First-principles data

| Crystal | Case | Method | Remark | Segregation energy at the most favourable site relative to the corresponding bulk TiSi₂ site, negative if bound [eV] |
|---|---|---|---|---|
| Ti on the Si sublattice at the (101) twin in C54 TiSi₂ | 1.24 solute atoms per nm², with a the shortest axis and c the longest | RPBE | not checked against measurements | -0.60 |